Calculated properties

bilayer HfSe2 in the antiparallel AbC CbA configuration, layers pressed together at 8 GPa, registry given from bottom to top, anions as capital letters / LDA (remark: not checked against measurements) / ΔE (ΔH) relative to AbC AcB stacking 327.54 meV per unit cell / interlayer gap Δz between the interfacial atomic planes 2.968 Å